Calculated properties

HSE06 hybrid DFT predicts that $\mathrm{Zr_{Hf}}$-$\mathrm{O_{i}}$ in hafnium dioxide (HfO$_{2}$) (Pca2$_{1}$) (charge -1, spin 1/2, about C1 symmetry, nucleus: Zr with 8 O at 2.05 to 2.32 Å, part of the defect, 4.3 Å from the atom with the most spin) (remark: this charge is never the stable one; the electron may be partly the host's own) has a quadrupole interaction constant eQV_zz/h for zirconium-91 of -20.2 MHz, an EFG asymmetry parameter η of 0.21, an atomic spin population (Voronoi partitioning) of 0.020 electrons, a l = 0 projected spin population in the atom's PAW sphere of 0.002 electrons, a site-projected net spin of p character (PAW sphere) of 0.002 electrons and a d contribution to the site's PAW-sphere spin magnetisation of 0.012 electrons.

HSE06 hybrid DFT gives Si on Zr's site next to Y on Zr's site in monoclinic ZrO2 (P21/c) (charge 0, spin 1/2, about C1 symmetry, nucleus: O with 3 Zr at 2.10 to 2.22 Å and 1 O at 2.18 Å, 2.18 Å from the atom with the most spin) (remark: a lower, rearranged state exists) a principal component of A(¹⁷O) with the smallest absolute value of -0.95 MHz, a ¹⁷O principal hyperfine coupling constant (middle by magnitude) of -1.80 MHz, a ¹⁷O HFC principal value A$_{ii}$ (greatest in magnitude) of -172 MHz and an A$_{iso}$^core(¹⁷O) of 49.1 MHz.

PBEsol on HSE06 geometries gives a $\mathrm{Cr_{Al}}$ center in aluminium nitride (AlN) (charge -1, spin 2, about C3v symmetry, nucleus: Al with 4 N at 1.88 to 1.90 Å, 5.36 Å from the atom with the most spin, mean of 6 alike) (remark: the isotropic part lacks core polarization) an isotropic ²⁷Al HFCC of 0.61 MHz and a b(²⁷Al) = (A$_{∥}$ − A$_{iso}$)/2 of 0.14 MHz.

r2SCAN meta-GGA gives cleavage along the (110) plane of zinc telluride (ZnTe) (F$\bar{4}$3m) (both surfaces Zn–Te terminated, initial interplanar distance 2.16 Å at the cleavage plane) an unrelaxed separation energy at an opening displacement of 0.15 Å of 0.039 J/m^2, an unrelaxed separation energy at an opening displacement of 0.3 Å of 0.130 J/m^2, an unrelaxed separation energy at an opening displacement of 0.45 Å of 0.250 J/m^2, an unrelaxed separation energy at an opening displacement of 0.6 Å of 0.380 J/m^2, an unrelaxed separation energy at an opening displacement of 0.8 Å of 0.550 J/m^2 and an unrelaxed separation energy at an opening displacement of 1.05 Å of 0.737 J/m^2.

DFT (PBEsol) gives the band of the C-C stretch of CH2 bonded to C and O (mixed with the rock of CH2 bonded to C and O; one mode per cell) at the reacting site after the step O-HfCl3* + glycol → O-HfCl2(OCH2CH2OH)* + HCl (earlier: HfCl4 binds at O-H and loses Cl as HCl) on α-cristobalite SiO$_{2}$(101) surface with 4.9 single silanol groups per nm² (A$_{cell}$ = 1.6 nm²) (remark: another conformer than in r2SCAN+rVV10; the product may have lower forms) a mean length of the bonds involved in the stretch of 1.510 Å.

optB88-vdW//rev-vdW-DF2 gives C2H5 adsorbed on Ru(0001) precovered with 2.5 acac per nm² (1.59 nm² cell, acac: acetylacetonate) (remark: the same calculation in rev-vdW-DF2 missed its lab check on clean surfaces; the clean surface's cell may differ in width) a coverage-induced change in adsorption energy from the clean surface (positive if weaker) of 0.21 eV.

r2SCAN + T-matrix gives a $\mathrm{Cl_{N}}$ center in c-boron nitride (defect charge of +2) (remark: not checked against measurements; the defect's scattering is probably a little low; a charged defect's resonance can depend on the cell's size) a lowest phonon resonance frequency (sharp or broad resonance) in the scattering phase shifts of 12 THz.

HSE06 on r2SCAN geometries predicts that a Ga atom (bonded to 4 O; 3.57 Å from the defect) at an O vacancy holding one H (charge -1; as H on metal; the missing O was bonded to 1 In and 3 Zn; nearest metals Zn at 1.7 Å, Zn at 1.9 Å, In at 2.0 Å, Zn at 2.1 Å and Zn at 3.3 Å) in amorphous In-Ga-Zn-O (In:Ga:Zn = 3:1:2) (remark: such values missed their lab check; a learned potential made the glass; it may ionize in a larger cell; metals trap two of the electrons, and in HSE06 such forms are almost never as stable as charge +1) has a ⁷¹Ga quadrupolar coupling constant C_Q of 16.3 MHz.

r2SCAN with semicore states predicts that an O atom (bonded to 2 Ga and 1 Zn at 1.81 to 1.92 Å) in Ga-Zn-O in the amorphous phase (Ga:Zn at. ratio 2:1) (defect-free, melt-quenched sample 7) (remark: such values missed their lab check; a learned potential made the glass) has a NQCC C_Q for ¹⁷O of 5.97 MHz.

ωB97X-D3(BJ) gives the reactant complex of the gas-phase oxidative addition Rh(Me-amd)(CO)2 + SiH2Cl2 → Rh(Me-amd)(SiH2Cl)Cl(CO)2 (singlet; Me-amd: N,N'-dimethylacetamidinate) an interatomic distance R(Si-Cl) for the bond cleaved during the reaction of 2.06 Å, a Si-Cl MBO (bond broken on reaction) of 1.10, a d(Rh–Si) for the bond formed by the reaction of 3.57 Å, a Mayer bond order for the rhodium–silicon bond established in the course of the reaction of 0.03, a d(Rh–Cl) for the bond formed by the reaction of 4.88 Å and a Mayer bond order for the rhodium–chlorine bond established in the course of the reaction of 0.00.

HSE06 hybrid DFT gives Au on Si's site next to interstitial Cr in diamond cubic Si (Fd-3m) (in its lowest form at each charge) (remark: the spin is unsure) a ΔV$_{rel}$ (q = +1, E$_{F}$ = E$_{V}$) of 11.0 Å^3, a relaxation volume at charge +1, Fermi level at the bottom of the conduction band of 8.2 Å^3, a strain derivative of the defect formation energy, dE_f/dε, for biaxial tension in the (001) plane, q = +1, E$_{F}$ at the VBM of -85 meV/%, a rate of change of the formation energy with uniaxial-stress tensile strain along [110], q = +1, Fermi energy at the valence band edge, lowest value over orientations of -53 meV/% and a max ∂E$_{form}$/∂ε for [110] uniaxial stress, tension positive, maximum taken over orientations, charge state q = +1, ε$_{F}$ = VBM of -27 meV/%.

HSE06 on r2SCAN+rVV10 geometries gives 16-formula-unit rock-salt MgO supercell with 2 Nb_Mg and 6 Li_Mg (lowest arrangement found, stress-free, space group Fmmm) (remark: not checked against measurements) a computed electronic band gap of 4.73 eV.

r2SCAN meta-GGA predicts that an O atom (bonded to 1 In and 2 Ga; 2.51 Å from the defect) at an O vacancy (charge +2; the missing O was bonded to 3 Ga; nearest metals Ga at 2.0 Å, Ga at 2.2 Å, Ga at 2.3 Å, Ga at 3.2 Å and In at 3.5 Å) in In-Ga-O in the amorphous phase (In:Ga at. ratio 1:1) (remark: not checked against measurements; a learned potential made the glass; without the cell's charged background, about 0.2 eV higher per unit of positive charge; with the core hole its sign may differ) has an O 1s binding energy shift in the initial-state approximation, relative to the O mean in the pristine film of 0.73 eV and an initial-state oxygen 1s core-electron binding energy minus that of the same atom without the defect of 0.23 eV.

rev-vdW-DF2 predicts that the band of the wag of NH2 bonded to Hf and Si (the 2nd highest in wavenumber of 3 such; one mode per cell) at the reacting site before the step N-HfCl3* + N2H4 → N-HfCl2(NHNH2)* + HCl (earlier: HfCl4 binds at N-H and loses Cl as HCl) on β-Si$_{3}$N$_{4}$(0001) (NH$_{2}$: 6.0 nm⁻², NH: 6.0 nm⁻²) (A$_{cell}$ = 1.5 nm²) (remark: such values missed their lab check in r2SCAN+rVV10) has a harmonic frequency ω of 895 1/cm.

PBEsol + non-self-consistent spin-orbit coupling on rescaled r2SCAN geometries predicts that a freestanding 1.41 nm thick membrane with (112) surface orientation, made of HfAl$_{3}$ (I4/mmm) (TiAl3-type structure, 6 atomic layers, 300 K, conduction along [1$\bar{1}$0]) (remark: not checked against measurements) has a ballistic Landauer conductance per width of 6.01 G₀/nm, a Sharvin conductance per unit area of 0.331 ×10¹⁵ S/m², an area-normalized ballistic conductance relative to bulk of 0.725 and a conductivity ratio σ/σ$_{bulk}$ assuming equal, constant relaxation times of 0.340.

rev-vdW-DF2 gives adsorbed Al(CH$_{3}$) on the (100) surface of iridium (lateral cell area: 1.19 nm²) (remark: not checked against measurements; lies above a mixture of thinner and denser layers in rev-vdW-DF2) a mean reaction energy per adsorbate for forming the adlayer from Al(s), CH$_{4}$(g) and H$_{2}$(g), at 3.4 nm⁻² of -2.32 eV and a mean reaction energy per adsorbate for forming the adlayer from Al(s), CH$_{4}$(g) and H$_{2}$(g), at 5.0 nm⁻² of -2.35 eV.

harmonic transition-state theory on optB88-vdW//rev-vdW-DF2 gives the surface reaction Rh(cyclo[C(CH$_{2}$)CHCHCHCH])(chd)(ads) → Rh(chd)(ads) + cyclo[C(CH$_{2}$)CHCHCHCH](ads) on Rh(111) (chd: 1,3-cyclohexadiene) (remark: the same calculation in rev-vdW-DF2 missed its lab check on barriers; an adsorbate's ring lies on the surface, and has nearly left its metal; no saddle, as the path falls straight to the products) a log10 of the rate constant of the forward reaction in s⁻¹ at 200 °C of 10.7, a log10 of the rate constant of the forward reaction in s⁻¹ at 300 °C of 11.1 and a log10 of the rate constant of the forward reaction in s⁻¹ at 400 °C of 11.3.

harmonic transition-state theory on RPBE//rev-vdW-DF2 gives the reaction Ta((CH3)3CN)(N(CH3)2)(NH3)* → Ta((CH3)3CN)(N(CH3)2)(NH2)* + H* on N-terminated ε-TaN(10-11) a log10 of the rate constant of the forward reaction in s⁻¹ at 200 °C of 8.0, a log10 of the rate constant of the forward reaction in s⁻¹ at 300 °C of 8.8, a log10 of the rate constant of the forward reaction in s⁻¹ at 400 °C of 9.4 and a log10 of the reverse rate constant in s⁻¹ at 300 °C, per site at unit coverages of -4.9.

r2SCAN+rVV10 gives vacancy-compensated Ca-doped Hf$_{0.75}$Zr$_{0.25}$O$_{2}$ (monoclinic, P21/c) with 6.25% Ca on cation sites and 3.12% vacancies on O sites (zero stress, one Hf$_{23}$Zr$_{7}$Ca$_{2}$O$_{62}$ special quasirandom structure (SQS)) a density of 8.686 g cm⁻³ and an effective polar phonon frequency ω$_{eff}$ of 342 1/cm.

r2SCAN+rVV10 on rescaled rev-vdW-DF2 geometries gives interstitial S in the subsurface of Si-terminated IrSi(011) (cell convention b < a < c, S, 1.3 nm⁻², most stable site with depth d ≤ 2.15 Å) (remark: the same calculation in rev-vdW-DF2 missed its lab check on pure metals; metastable, as a structure with a displaced host atom lies over 1 eV lower) a reaction energy for H$_{2}$S(g) → S(absorbed) + H$_{2}$(g) (negative if exothermic) of 2.81 eV and a ΔE relative to on-surface S of 4.09 eV.

HSE06 on r2SCAN geometries predicts that B on Ga's site at the Ga core of the Lomer edge dislocation in GaAs (F-43m) (Burgers vector 1/2⟨110⟩, line along ⟨110⟩, glide plane (001), core structure: 5/7 ring, one defect per 16.0 Å of line) (remark: the same calculation in r2SCAN missed its lab check in Si; the crystal between the cell's cores is strongly sheared) has a defect–dislocation binding energy at E$_{F}$ = E$_{V}$ + 0.28 eV, positive for attraction of 1.13 eV and a defect–dislocation binding energy at E$_{F}$ = E$_{V}$ + 0.69 eV, positive for attraction of 1.13 eV.

PBE0-D3(BJ)/SMD//B3LYP-D4 gives the aqueous cleavage of the In-O bond of [In(OH)3-OSi(OH)3]⁻ (a cluster model of a silicate of In) by HCl (3 further explicit waters, etchant at 1 mol/L, its parts already together, a path on which the metal first binds the new group) (remark: this method missed its lab check; the metal has fewer neighbors than in many solids, so may react far more easily than its film; the metal may hold too few waters; ωB97M-V's barriers on metals are below measured ones; forms with a further bridge, which can be much lower, were left out) a ΔG‡ at 25 °C (maximum rise in G from the reactants or any prior minimum) of 21.1 kJ/mol and a log10 k (Eyring, per bond, k in s⁻¹, 25 °C, 1 M preassociated etchant) of 9.1.

LAK ΔSCF on r2SCAN geometries predicts that an O atom (neighbours Ga at 1.82 Å (which has 4 O), Zn at 1.95 Å (4 O), Ga at 2.01 Å (4 O); 2.88 Å from the defect) at an O vacancy (charge 0; the missing O was bonded to 3 Ga; nearest metals Ga at 1.5 Å, Ga at 1.5 Å, Ga at 2.0 Å, Ga at 3.2 Å and Zn at 3.3 Å) in Ga-Zn-O in the amorphous phase (Ga:Zn at. ratio 5:1) (remark: not checked against measurements; a learned potential made the glass) has a core-electron binding energy shift ΔCEBE of O 1s from the O mean in the defect-free film of -0.86 eV.

PBEsol ΔSCF on HSE06 geometries gives a Hf atom (bonded to 1 H at 2.03 Å and 6 O at 2.05 to 2.19 Å; bonded to the added H; 3.5 Å into the amorphous HfO2 from the interface) at interstitial H (charge -1; 5.2 Å into the amorphous HfO2 from the interface) in a stack of a-HfO$_{2}$ on a-SiO$_{2}$ (remark: atoms' shifts narrowly missed their lab check; one small model of the interface; includes a wider rearrangement of the stack; the frozen core made Hf's shifts 21% too large in test molecules) a ΔBE(Hf 4f) vs. the interior mean of defect-free amorphous HfO$_{2}$ of -0.38 eV, an initial-state contribution to the Hf 4f core-level shift relative to the mean line position inside defect-free amorphous HfO$_{2}$ of -0.34 eV and a final-state relaxation component of the hafnium 4f photoemission shift from the average line inside the amorphous HfO$_{2}$ before the defect is introduced of -0.04 eV.

TASK on r2SCAN geometries predicts that SnO2 (P42/mnm) with As on 2.08% of the Sn sites (5.7×10²⁰ cm⁻³) (periodic array of neutral dopants, at the undoped r2SCAN lattice, no spin-orbit coupling) (remark: not checked against measurements) has a computed energy gap of the pure host crystal of 2.654 eV.

LC-ωPBE-D3(BJ)/SMD//B3LYP-D4 gives the reaction of the OH⁻ anion with SiH(GeH$_{3}$)(SiH$_{3}$)–GeH$_{3}$ (model compound for SiGe) that cleaves the Si–Ge linkage in water (plus 3 explicit H2O, etchant conc. 1 M, proceeding associatively) (remark: this method missed its lab check; ωB97M-V's barriers for Ge and SiGe are far above those from measured etch rates) a ΔG‡ at 25 °C (maximum rise in G from the reactants or any prior minimum) of 60.5 kJ/mol and a log10 of the reaction rate per bond in 1/s from the Eyring equation at 25 °C with 1 M etchant of 2.2.

LC-ωPBE-D3(BJ)/SMD//B3LYP-D4 gives HF-mediated W–O bond scission in the WO$_{3}$ model cluster WO$_{2}$(OH)-OWO$_{2}$OH in water (microsolvated by 3 extra waters, 1 mol/L etchant, metal binds the entering ligand first) (remark: this method missed its lab check; the metal has fewer neighbors than in many solids, so may react far more easily than its film; the metal may hold too few waters; ωB97M-V's barriers on metals are below measured ones; forms with a further bridge, which can be much lower, were left out) a ΔG‡ at 25 °C (maximum rise in G from the reactants or any prior minimum) of 51.8 kJ/mol and a log10 of the reaction rate per bond in 1/s from the Eyring equation at 25 °C with 1 M etchant of 3.7.

PBE0-D3(BJ)/SMD//B3LYP-D4 predicts that the aqueous cleavage of the Si-C bond of SiF3-CH2SiH3 (a cluster model of SiC or SiCO) by water (helped by NH3) (plus 3 explicit H2O, etchant conc. 1 M, proceeding associatively) (remark: this method missed its lab check; the change with temperature is unreliable) has a log10 of the reaction rate per bond in 1/s from the Eyring equation at 80 °C with 1 M etchant of -6.5.

LAK on r2SCAN geometries gives an O atom (bonded to 4 Zn at 1.93 to 2.17 Å) in In-Zn-O in the amorphous phase (In:Zn at. ratio 1:2) (defect-free, melt-quenched sample 3) (remark: such values missed their lab check; a learned potential made the glass) a NQCC C_Q for ¹⁷O of -2.42 MHz.

HSE06 on r2SCAN+rVV10 geometries gives Br-doped γ-InSe (space group R3m), 6.25% Br on the Se sublattice, 1.1×10²¹ cm⁻³ (bulk layered compound, periodically repeated neutral dopant, 3-fold In-coordinated site in the top half of its layer along z, undoped r2SCAN+rVV10 lattice parameters, site symmetry 3m, scalar-relativistic) (remark: not checked against measurements; another form is close in energy, and other methods may prefer it; its carriers are neither clearly free nor bound) an E$_{V}$(doped) − E$_{V}$(undoped) with the host cores aligned of -0.111 eV, a remaining spectral weight at the top of the valence band of 96 % and a Br contribution to the valence band maximum of 1.9 %.

DD-RSH-CAM gives Se on N's site in YAl3N4 (Cm) (an ordered alloy, on the 2a site with 4 Al neighbours at a mean 2.02 Å) a distance between Se and its nearest neighbor Al in the +1 charge state of 2.42 Å, an off-centre displacement of the Se atom at charge +1 of 0.12 Å, a distance between Se and its nearest neighbor Al in the 0 charge state of 2.54 Å and an off-centre displacement of the Se atom at charge 0 of 0.13 Å.

r2SCAN on HSE06 geometries gives $\mathrm{N_{O}}$-$\mathrm{Zn_{Al}}$ in sapphire (aluminium oxide) (charge +1, spin 1/2, about C1 symmetry, nucleus: O with 3 Al at 1.83 to 1.94 Å and 1 Zn at 2.01 Å, 2.99 Å from the atom with the most spin) (remark: this charge is never the stable one) a ¹⁷O NQCC of 1.86 MHz and an atomic spin population (Voronoi partitioning) of 0.029 electrons.